DFT results

formula  symmetry  case  functional  result
alpha-Al2O3  R-3c  Rh_Al, -2 charge state, S = 1, near-C3 symmetry  PBEsol on HSE06 geometries  total net spin on aluminum atoms 0.01 electrons; total net spin on oxygen atoms 0.46 electrons; total net spin on rhodium atoms 1.53 electrons
2H-AlN  -  Sc_Al–Ca_Al center, +1 charge state, spin-1, near-Cs symmetry  r2SCAN on HSE06 geometries  total net spin on aluminum atoms -0.01 electrons; total net spin on calcium atoms 0.10 electrons; total net spin on nitrogen atoms 1.91 electrons; total net spin on scandium atoms 0.00 electrons